| crystal | system | functional | remark | result |
|---|---|---|---|---|
| amorphous phase of In-Ga-Zn-O with 1:4:1 cation stoichiometry | O atom (bonded to 1 In and 2 Ga; 2.00 Å from the defect) at an O vacancy (charge +2; the missing O was bonded to 3 Ga; nearest metals Ga at 1.7 Å, Ga at 2.3 Å, Ga at 2.3 Å, Ga at 3.4 Å and Ga at 3.6 Å) | HSE06 on r2SCAN geometries | such values missed their lab check; a learned potential made the glass | quadrupole coupling C_Q of ¹⁷O 6.63 MHz |
| amorphous Ga2O3 | O atom (bonded to 3 Ga; 2.45 Å from the defect) (the lower in coupling of 2 such) at an O vacancy holding one H (charge -1; as H on metal; the missing O was bonded to 3 Ga; nearest metals Ga at 1.7 Å, Ga at 1.9 Å, Ga at 2.1 Å, Ga at 3.1 Å and Ga at 3.3 Å) | r²SCAN | such values missed their lab check; a learned potential made the glass; metals trap two of the electrons; includes a lasting rearrangement of the glass | quadrupole coupling C_Q of ¹⁷O 5.26 MHz; field-gradient asymmetry η 0.65 |